Simulation summary

crystal & symmetry & functional & mean distance from the Te site to its 4 nearest neighbours [Å] \\
\hline
ordered RhAsTe₀.₇₅S₀.₂₅ & Cm, #8 & r²SCAN & 2.611 \\
Cu2CdSiTe3Se & Cm & r²SCAN & 2.631 \\
IrSnTe & P2₁/c, #14 & r²SCAN & 2.704 \\
ordered BeZn₀.₅Cd₀.₅Te₂ & Pc, #7 & HSE06 & 2.598 \\